Computed values

With ωB97M-V//ωB97X-D3(BJ), we obtain for the production of SiH3⁻ plus O2 by dissociative attachment of a free electron to vapor-phase SiH3OO (parent molecule: silylperoxyl radical) (remark: not checked against measurements) a thermochemical threshold energy at 0 K of 0.69 eV. Calculations on the gas-phase dissociative electron attachment e⁻ + Ir(CO)(CNMe) → Ir(CO)⁻ + CNMe (CNMe: methyl isocyanide) with r²SCAN-D4//ωB97X-D3(BJ) (remark: not checked against measurements; includes a large, rough spin-orbit shift) yield a thermochemical threshold energy at 0 K of 1.23 eV. Calculations on the reaction GeH3I(g) + e⁻ → GeH2I⁺(g) + H⁻(g) + e⁻ with B2GP-PLYP-D3(BJ)//ωB97X-D3(BJ) (remark: not checked against measurements) yield a thermochemical threshold energy at 0 K of 10.48 eV. Calculations on the gas-phase dissociative electron attachment e⁻ + Cu(acac)(CO) → Cu(CO)⁻ (as loosely held pieces) + acac (acac: acetylacetonato) with PBE0-D3(BJ)//ωB97X-D3(BJ) (remark: not checked against measurements; a ground state's spin is unsure) yield a thermochemical threshold energy at 0 K of 3.68 eV. Calculations on the gas-phase DEA reaction TiHCl2 + e⁻ → TiCl2 + H⁻ with B2GP-PLYP-D3(BJ)//ωB97X-D3(BJ) (remark: not checked against measurements) yield a thermochemical threshold energy at 0 K of 1.83 eV. Calculations on the reaction SeOCl(g) + e⁻ → SeO⁺(g) + Cl⁻(g) + e⁻ with ωB97M-V//ωB97X-D3(BJ) (remark: not checked against measurements) yield a thermochemical threshold energy at 0 K of 8.69 eV. With r²SCAN-D4//ωB97X-D3(BJ), we obtain for the gas-phase dissociative electron attachment e⁻ + SiH(OEt)2 → Si(OEt)2 + H⁻ (remark: not checked against measurements) a thermochemical threshold energy at 0 K of 1.25 eV. With r²SCAN-D4//ωB97X-D3(BJ), we obtain for the gas-phase DEA reaction GaCl(NH3) + e⁻ → Ga(NH3) + Cl⁻ (remark: not checked against measurements) a thermochemical threshold energy at 0 K of 1.23 eV.